triclinic tungsten sulfide tetrachloride (No. 2) / r2SCAN+D3(BJ) (remark: doubtful) / harmonic average of the effective mass of holes over crystal directions 3.285 m_0
trigonal Ta3VC2P2 (No. 164) / PET-MAD-S 1.6 (machine-learned potential) (remark: without LO-TO splitting) / highest optical phonon frequency at Γ 594 1/cm